cubic Pu4Sb3P (space group Pm-3m)
functional: HSE06
calculated electronic band gap: 0.00 eV

KMnCl3 (space group P4/mbm), (100) surface, 10.3 Å film
functional: HSE06
remark: not the ground state
calculated electronic band gap: 4.12 eV

tetragonal GaCoZr4 (space group P4/mcc), (110) facet, 9.2 Å film
functional: HSE06
calculated electronic band gap: 0.00 eV

orthorhombic Ga3Zn6Au3SrBa2 (space group Fmm2)
functional: HSE06
calculated electronic band gap: 0.00 eV

AlPSiS (space group P3m1)
functional: r2SCAN+D3(BJ)-ATM
calculated electronic band gap: 1.31 eV

rhombohedral GaZr2C (space group R3m), (11-20) facet, 9.9 Å film
functional: r2SCAN+SOC
calculated electronic band gap: 0.00 eV

monoclinic Pd8Fe2Sb (space group C2/m), (100) facet, 6.7 Å film
functional: HSE06
calculated electronic band gap: 0.00 eV

monoclinic Zn3MgS2Se2 (space group Pm)
functional: GW (G0W0@r2SCAN)
calculated electronic band gap: 3.26 eV

triclinic Al3Ag7 (space group P-1), (001) facet, 14.0 Å film
functional: r2SCAN
calculated electronic band gap: 0.00 eV

NiAu, (001) film, about 14 Å thick, with Pd for the outermost Au
functional: r2SCAN
calculated electronic band gap: 0.00 eV

hexagonal Fr3As (space group P6_3/mmc), (0001) facet, 5.7 Å film
functional: r2SCAN
remark: doubtful: the gap is so narrow that the bands may be crossed or inverted
calculated electronic band gap: 0.06 eV

tetragonal RaLi2SiS4 (space group I-42m)
functional: HSE06
calculated electronic band gap: 3.85 eV